DFT results

KPrSeS in No. 160 by r²SCAN+rVV10 → m*_DOS (electrons) 1.4 m₀, effective conduction band density of states (300 K) 4e+19 cm⁻³, spacing of the two lowest CBs 2.31 eV, valence-band hole effective mass 0.86 m₀, hole DOS mass mdh 1.6 m₀, effective density of states at the valence band edge at 300 K 5.1e+19 cm⁻³
C6H12N2O8S2 in No. 2 by r²SCAN+rVV10 → m*_DOS (electrons) 6.2 m₀, effective conduction band density of states (300 K) 3.9e+20 cm⁻³, spacing of the two lowest CBs 0.06 eV, valence-band hole effective mass 14 m₀, hole DOS mass mdh 11 m₀, effective density of states at the valence band edge at 300 K 9.2e+20 cm⁻³
CaPa2MoO8 in Cmmm by r²SCAN → m*_DOS (electrons) 2.5 m₀, effective conduction band density of states (300 K) 1e+20 cm⁻³, gap to the next-higher conduction band in the same spin channel 0.70 eV, separation between Ec↑ and Ec↓ 0.69 eV, valence-band hole effective mass 3.2 m₀, hole DOS mass mdh 3.0 m₀
C8H4CuN2O4 in No. 62 by r²SCAN+rVV10 → m*_DOS (electrons) 17 m₀, effective conduction band density of states (300 K) 1.7e+21 cm⁻³, gap to the next-higher conduction band in the same spin channel 0.00 eV, valence-band hole effective mass 6.4 m₀, mh* (∥ layers) 4.4 m₀, hole DOS mass mdh 10 m₀
Cs2SrPbF6 in Fm-3m by r²SCAN → m*_DOS (electrons) 3.0 m₀, effective conduction band density of states (300 K) 1.3e+20 cm⁻³, spacing of the two lowest CBs 0.36 eV, valence-band hole effective mass 1.5 m₀, hole DOS mass mdh 3.3 m₀, effective density of states at the valence band edge at 300 K 1.5e+20 cm⁻³
C4H6HgN8 in No. 88 by r²SCAN+rVV10 → m*_DOS (electrons) 0.82 m₀, effective conduction band density of states (300 K) 1.8e+19 cm⁻³, spacing of the two lowest CBs 0.12 eV, valence-band hole effective mass 4.3 m₀, hole DOS mass mdh 9.7 m₀, effective density of states at the valence band edge at 300 K 7.6e+20 cm⁻³
CsAgLaCl5 in No. 15 by r²SCAN+rVV10 → m*_DOS (electrons) 5.1 m₀, effective conduction band density of states (300 K) 2.9e+20 cm⁻³, spacing of the two lowest CBs 0.00 eV, valence-band hole effective mass 4.6 m₀, hole DOS mass mdh 3.5 m₀, effective density of states at the valence band edge at 300 K 1.6e+20 cm⁻³
K3MoF8 in No. 15 by r²SCAN+U → m*_DOS (electrons) 16 m₀, effective conduction band density of states (300 K) 1.7e+21 cm⁻³, gap to the next-higher conduction band in the same spin channel 0.00 eV, separation between Ec↑ and Ec↓ 0.30 eV, valence-band hole effective mass 26 m₀, hole DOS mass mdh 14 m₀
RbCaGaF6 in No. 74 by r²SCAN → m*_DOS (electrons) 0.57 m₀, effective conduction band density of states (300 K) 1.1e+19 cm⁻³, spacing of the two lowest CBs 2.47 eV, valence-band hole effective mass 3.5 m₀, hole DOS mass mdh 8.9 m₀, effective density of states at the valence band edge at 300 K 6.7e+20 cm⁻³
Na3CoIn3O8 in No. 166 by r²SCAN+U → m*_DOS (electrons) 1.5 m₀, effective conduction band density of states (300 K) 4.8e+19 cm⁻³, gap to the next-higher conduction band in the same spin channel 0.55 eV, separation between Ec↑ and Ec↓ 0.50 eV, valence-band hole effective mass 2.5 m₀, hole DOS mass mdh 5.4 m₀
BiMnWO6 in No. 9 by r²SCAN+U → m*_DOS (electrons) 2.2 m₀, effective conduction band density of states (300 K) 8.2e+19 cm⁻³, gap to the next-higher conduction band in the same spin channel 0.14 eV, separation between Ec↑ and Ec↓ 0.64 eV, valence-band hole effective mass 6.2 m₀, hole DOS mass mdh 6.9 m₀
Tl2Ag2PaSe4 in No. 12 by r²SCAN+rVV10 → m*_DOS (electrons) 0.34 m₀, effective conduction band density of states (300 K) 5e+18 cm⁻³, gap to the next-higher conduction band in the same spin channel 0.44 eV, hole DOS mass mdh 18 m₀, effective density of states at the valence band edge at 300 K 1.8e+21 cm⁻³, splitting between the top valence band and the next same-spin band 0.93 eV
Tl2SnClF5 in No. 107 by r²SCAN+rVV10 → m*_DOS (electrons) 0.77 m₀, effective conduction band density of states (300 K) 1.7e+19 cm⁻³, spacing of the two lowest CBs 1.46 eV, valence-band hole effective mass 1.5 m₀, hole DOS mass mdh 3.6 m₀, effective density of states at the valence band edge at 300 K 1.7e+20 cm⁻³
Sr3(SeO3)2Cl2 in No. 5 by r²SCAN → m*_DOS (electrons) 2.4 m₀, effective conduction band density of states (300 K) 9.3e+19 cm⁻³, spacing of the two lowest CBs 0.54 eV, valence-band hole effective mass 4.5 m₀, hole DOS mass mdh 12 m₀, effective density of states at the valence band edge at 300 K 1e+21 cm⁻³
CsBa2MoF8 in No. 10 by r²SCAN+U → m*_DOS (electrons) 0.60 m₀, effective conduction band density of states (300 K) 1.2e+19 cm⁻³, gap to the next-higher conduction band in the same spin channel 0.26 eV, hole DOS mass mdh 18 m₀, effective density of states at the valence band edge at 300 K 2e+21 cm⁻³, splitting between the top valence band and the next same-spin band 0.13 eV
dysprosia (Dy2O3) in No. 206 by r²SCAN → m*_DOS (electrons) 0.50 m₀, effective conduction band density of states (300 K) 8.8e+18 cm⁻³, spacing of the two lowest CBs 0.65 eV, valence-band hole effective mass 4.5 m₀, hole DOS mass mdh 13 m₀, effective density of states at the valence band edge at 300 K 1.1e+21 cm⁻³